First-principles data

Compound & Symmetry & System & Theory & Remark & Result \\
\hline
trigonal CaMn2Sb2 (11-20) & P-3m1, no. 164 & slab thickness = 8.3 Å & GGA-PBEsol & not the ground state & density of states within about 0.2 eV of the Fermi level 0.916 states/eV per atom; spin polarisation near the Fermi level -21.06 %; largest spin moment on one atom 3.375 μB \\
orthorhombic ScMo5 (100) & Cmmm, no. 65 & slab thickness = 11.1 Å & r2SCAN+SOC & - & density of states within about 0.2 eV of the Fermi level 0.776 states/eV per atom \\
Cs2IrFCl5 & I4mm & (100) surface, 10.7 Å film & GGA-PBEsol & - & density of states within about 0.2 eV of the Fermi level 0.786 states/eV per atom; spin polarisation near the Fermi level -88.09 %; largest spin moment on one atom 0.527 μB \\
tetragonal Zr4NiZn3 & P4/mmm, no. 123 & - & r²SCAN & - & density of states within about 0.2 eV of the Fermi level 0.802 states/eV per atom \\
rhombohedral RuIrNi2Al4 & R-3m, no. 166 & - & HISS & - & density of states within about 0.2 eV of the Fermi level 0.400 states/eV per atom \\
orthorhombic Ti2RuNiGe2 (100) & Pmn21, no. 31 & slab thickness = 5.7 Å & HSE & doubtful: the cells may differ in a second way, such as a distortion that only some of them made, so their differences needn't come from the stated change & density of states within about 0.2 eV of the Fermi level 0.300 states/eV per atom \\
trigonal Co2NiSi3 (10-10) & P-3m1, no. 164 & slab thickness = 13.5 Å & HSE & - & density of states within about 0.2 eV of the Fermi level 0.374 states/eV per atom \\
Ru3Ga2Al & - & (010)-oriented slab, ~13 Å slab cut parallel to {110} of the cubic parent structure, with In occupying the outermost Ga sites & GGA-PBEsol & - & density of states within about 0.2 eV of the Fermi level 0.968 states/eV per atom \\
tetragonal TiTa2NbC4 (110) & P4mm, no. 99 & slab thickness = 8.8 Å & BEEF-vdW & - & density of states within about 0.2 eV of the Fermi level 0.310 states/eV per atom \\
triclinic Pd8SnAs2 (100) & P-1, no. 2 & slab thickness = 13.4 Å & rev-vdW-DF2 & - & density of states within about 0.2 eV of the Fermi level 0.442 states/eV per atom \\
monoclinic Sr2ZnGeN (010) & P21/m, no. 11 & slab thickness = 9.4 Å & GGA-PBEsol & - & density of states within about 0.2 eV of the Fermi level 0.706 states/eV per atom \\
tetragonal Sc5Ru4Au (110) & P4/mmm, no. 123 & slab thickness = 4.5 Å & LDA & doubtful & density of states within about 0.2 eV of the Fermi level 0.665 states/eV per atom \\
triclinic BiTeSe4 & P-1, no. 2 & - & r2SCAN+D3(BJ) & - & density of states within about 0.2 eV of the Fermi level 0.508 states/eV per atom \\
orthorhombic NbNi2 & Cmcm, no. 63 & - & r²SCAN & - & density of states within about 0.2 eV of the Fermi level 0.584 states/eV per atom \\
trigonal NbMo2 (10-10) & P-3m1, no. 164 & slab thickness = 3.9 Å & GGA-PBEsol & doubtful & density of states within about 0.2 eV of the Fermi level 1.030 states/eV per atom \\
rhombohedral Pt3Ni4 (11-20) & R-3m, no. 166 & slab thickness = 5.3 Å & r²SCAN & - & density of states within about 0.2 eV of the Fermi level 0.989 states/eV per atom; spin polarisation near the Fermi level -33.41 %; largest spin moment on one atom 1.112 μB \\
tetragonal Mg3Y2 (110) & P4/mmm, no. 123 & slab thickness = 10.5 Å & HSE & - & density of states within about 0.2 eV of the Fermi level 0.808 states/eV per atom \\
orthorhombic Sc2HfPd3Ge3 (010) & Amm2, no. 38 & slab thickness = 11.6 Å & GGA-PBEsol & - & density of states within about 0.2 eV of the Fermi level 0.526 states/eV per atom \\
Rh3Ga & - & (111) film, about 13 Å thick, with Pt for the outermost Ga & r²SCAN & - & density of states within about 0.2 eV of the Fermi level 1.067 states/eV per atom \\
orthorhombic CaAuInGa (010) & Cmc21, no. 36 & slab thickness = 10.5 Å & LDA & - & density of states within about 0.2 eV of the Fermi level 0.349 states/eV per atom \\
tetragonal HfCuGe2 (101) & P4/nmm, no. 129 & slab thickness = 10.4 Å & GGA-PBEsol & - & density of states within about 0.2 eV of the Fermi level 0.542 states/eV per atom \\
hexagonal Ti4GaC2As (11-20) & P-6m2, no. 187 & slab thickness = 6.2 Å & GGA-PBEsol & - & density of states within about 0.2 eV of the Fermi level 0.618 states/eV per atom \\
orthorhombic SrAg2In5 (100) & Immm, no. 71 & slab thickness = 11.0 Å & HSE & - & density of states within about 0.2 eV of the Fermi level 0.431 states/eV per atom \\
Ni2AgIn2 & - & (0001)-oriented slab, approximately 10 Å thick, indexed in the unit cell of the ordered structure & WC & - & density of states within about 0.2 eV of the Fermi level 0.598 states/eV per atom \\
monoclinic AuAgCuIn3 (110) & C2/m, no. 12 & slab thickness = 4.7 Å & r2SCAN+SOC & doubtful & density of states within about 0.2 eV of the Fermi level 0.404 states/eV per atom \\
L21 NbNi2Ga (110) & - & slab thickness = 6.3 Å & LDA & - & density of states within about 0.2 eV of the Fermi level 0.971 states/eV per atom \\
tetragonal IrNiSn4 (101) & P4/mmm, no. 123 & slab thickness = 3.6 Å & r²SCAN & doubtful & density of states within about 0.2 eV of the Fermi level 0.631 states/eV per atom \\
cubic V3Ir (110) & Fm-3m, no. 225 & slab thickness = 8.4 Å & GAM & - & density of states within about 0.2 eV of the Fermi level 0.991 states/eV per atom \\
TiAg2Al & - & (110)-oriented slab, approx. thickness 8 Å, W instead of the outermost Ti & GGA-PBEsol & doubtful & density of states within about 0.2 eV of the Fermi level 0.820 states/eV per atom \\
orthorhombic LaRhSn2 & Cmcm, no. 63 & - & HSE12 & - & density of states within about 0.2 eV of the Fermi level 0.337 states/eV per atom \\
tetragonal Zr2Rh2Ag (100) & P4/mbm, no. 127 & slab thickness = 11.2 Å & r²SCAN & doubtful & density of states within about 0.2 eV of the Fermi level 0.812 states/eV per atom \\
tetragonal LaPd2GaGe & P4/nmm, no. 129 & - & GGA-PBEsol & - & density of states within about 0.2 eV of the Fermi level 0.639 states/eV per atom; shear modulus (Hill average) 28.66 GPa; Young's modulus (Hill average) 79.53 GPa; elastic constant C11 162.5 GPa; elastic constant C12 72.69 GPa; elastic constant C13 112.3 GPa \\